Simulation summary

We ran MACE-MPA-0 (machine-learned potential) on TiZn2Al5 in C2/m (+1% biaxial strain in the (010) plane) (remark: doubtful) and found that its energy relative to the unstrained structure is 1.223 meV per atom and its half-trace of the in-plane stress tensor (compression negative) is 1.253 GPa.
We ran PET-OMat-S (machine-learned potential) on Mo5Ni4 in I4/mmm (+1% uniaxial strain along [110]) and found that its energy relative to the unstrained structure is 0.515 meV per atom and its σ (uniaxial, tension positive) is 1.248 GPa.